compound; system; method; remark; HOMO level of the slab relative to vacuum [eV]; CBM of the slab vs. vacuum [eV]
initially bare Si(100), with buckled dimers (p(2×2)), after adsorbing 5.1 H per nm²; 1.18 nm² cell; r2SCAN+rVV10; this method missed its lab check on level shifts; -5.16; -4.13